DFT results

SbH3 on hydroxylated α-Al2O3(0001) with 15.3 bridging OH per nm², coverage 0.73 per nm², intact by ωB97M-V//r2SCAN+rVV10 (remark: not checked against measurements) => adsorption energy (negative if bound) -0.44 eV
hexafluorobutadiene adsorbed on α-cristobalite SiO2(101) with 4.9 Si-CH3 per nm², coverage 0.61 per nm², intact by HSE06-D3//r2SCAN+rVV10 (remark: not checked against measurements; at best metastable, as a reacted form is lower in r2SCAN+rVV10) => adsorption energy (negative if bound) -0.28 eV